Calculated properties

PW6B95-D3(BJ)//ωB97X-D3(BJ) predicts that a ligand-exchange intermediate for PtHCl(CO)2(g) + SiH4(g) → PtH2(CO)2(g) + SiH3Cl(g) (S = 0, has the new Pt–H bond and the Pt–Cl bond to be cleaved, lacks the other reacting bonds) (remark: not checked against measurements) has a relative enthalpy at 298 K (vs. separated reactants) of 9.2 kJ mol⁻¹. r2SCAN-D4/SMD//B3LYP-D4 gives HOAc-aided hydrolytic cleavage of Si-O in Si(OSiH3)3-OH in water, Si(OSiH3)3-OH being a cluster model of SiO2 (plus 3 explicit H2O, etchant conc. 1 M, proceeding associatively) (remark: this method missed its lab check) a maximum Gibbs energy rise from the reactants or any minimum to a later transition state at 25 °C of 57.8 kJ mol⁻¹ and a log10 of the pseudo-first-order Eyring rate constant per bond in s⁻¹ at 25 °C and 1 mol/L etchant of 2.7. HSE06 gives a V_Si defect in the near-interface region of SiO2-on-Si0.75Ge0.25(110) with Si0.75Ge0.25 pseudomorphically strained to Si (4.7 Å from interface 1 on the Si0.75Ge0.25 side, at a site with 1 Ge and 3 Si nearest neighbours) (remark: one site in one model) a net spin magnetic moment in charge state -2 of 0.00 μB and a d_min(Si–Si) across the vacancy, q = -2 of 2.74 angstrom. RPBE on rescaled r2SCAN geometries predicts that a free-standing 0.76 nm thick (111) film of OsSi (space group Pm-3m) (9 atomic layers, both faces Si-terminated, 300 K, current along [1-21]) (remark: not checked against measurements) has a ballistic Landauer conductance per unit width at μ − EF = -0.2 eV of 8.06 G₀/nm, a ballistic Landauer conductance per unit width at μ − EF = -0.1 eV of 7.00 G₀/nm, a ballistic Landauer conductance per unit width at μ − EF = +0.1 eV of 5.29 G₀/nm and a ballistic Landauer conductance per unit width at μ − EF = +0.2 eV of 4.09 G₀/nm.